DFT results

AM05 run on TiRuIrSn (space group I-4m2), neutral Ru-on-Ti antisite, 32-atom cell finished: electronic density of states near the Fermi level (within about 0.4 eV) = 0.442 states/eV per atom
DFT (r2SCAN) run on Co2Si3V (space group R3m), Co-site Fe (Fe_{Co}) (next to 5 Si and 3 V), 1 in 8 finished: electronic density of states near the Fermi level (within about 0.4 eV) = 0.538 states/eV per atom
DFT (r2SCAN) run on Al2GeSnSr3 (space group Imm2), neutral Al antisite on the Sn site (Al_{Sn}), 35-atom cell finished: electronic density of states near the Fermi level (within about 0.4 eV) = 0.285 states/eV per atom
hybrid DFT (HSE06) run on Al3Cu2Pt3 (space group P4mm), Cu-site Au (Au_{Cu}) (next to 8 Al and 4 Pt), 1 in 8 finished: electronic density of states near the Fermi level (within about 0.4 eV) = 0.282 states/eV per atom
DFT (r2SCAN) run on LaMgSn (space group I4/mmm), neutral La vacancy (V_{La}), 30-atom cell (remark: doubtful: the average over energy may be far from the value at the Fermi level itself, and can even change the other way) finished: electronic density of states near the Fermi level (within about 0.4 eV) = 0.501 states/eV per atom
hybrid DFT (HSE06) run on Pt3Al (space group P4/mbm) finished: electronic density of states near the Fermi level (within about 0.4 eV) = 0.379 states/eV per atom
hybrid DFT (HSE06) run on Ag3Co3Ni2 (space group Cmmm) (remark: doubtful: the run may have ended in a false, metastable or unconverged electronic or spin state) finished: electronic density of states near the Fermi level (within about 0.4 eV) = 0.359 states/eV per atom, spin polarization near E_F = -42.29 %, max. atomic spin moment m_s = 2.157 Bohr magnetons
DFT (PBEsol) run on N4TiV8Zr3 (space group I4mm) finished: electronic density of states near the Fermi level (within about 0.4 eV) = 0.829 states/eV per atom, enthalpy of mixing ΔH_mix from the P4/nmm end members TiV2N and ZrV2N = 21.76 meV atom⁻¹
BEEF-vdW run on CsRb3F8 (space group Immm) (remark: doubtful: the average over energy may be far from the value at the Fermi level itself, and can even change the other way) finished: electronic density of states near the Fermi level (within about 0.4 eV) = 0.812 states/eV per atom
optB88-vdW run on Y2Zn4GaAl3 (space group P-4m2), neutral Y vacancy, 30-atom cell finished: electronic density of states near the Fermi level (within about 0.4 eV) = 0.325 states/eV per atom
HISS run on Cu3BiS4 (space group Pmn21), Sn substituting for Bi, 1 in 4 finished: electronic density of states near the Fermi level (within about 0.4 eV) = 0.353 states/eV per atom
DFT (r2SCAN) run on Ag2CuSe4Sn (space group I-4), Cu-site Fe (Fe_{Cu}), 1 in 4 finished: electronic density of states near the Fermi level (within about 0.4 eV) = 0.441 states/eV per atom, spin polarization near E_F = 3.70 %, total spin magnetic moment of the cell = 4.306 Bohr magnetons, max. atomic spin moment m_s = 3.611 Bohr magnetons